Calculated properties

ScAl4Sb5 in I-4
functional: r2SCAN
remark: doubtful
electron effective mass: 0.66 m₀

ordered Rb0.5K0.5IO3 in Pm
functional: PBEsol
electron effective mass: 0.44 m₀

ScInS2 in R-3m
functional: r2SCAN
electron effective mass: 0.87 m₀

ordered Si3Sn0.5Ge1.5C in Fmm2
functional: HSE06
electron effective mass: 0.24 m₀